Computed values

[HSEsol] FeCo10Ni in Pmm2, under 10 GPa pressure: computed bandgap = 0.00 eV